Calculated properties

low-density non-crystalline InGaZnO$_4$ (mass density 5.53 g/cm³), O atom (bonded to 1 In, 1 Ga and 1 Zn at 1.83 to 2.14 Å), undefected host, quenched structure no. 1 / r²SCAN with semicore states (remark: such values missed their lab check; a learned potential made the glass) / nuclear quadrupole coupling constant C_Q of ¹⁷O -3.87 MHz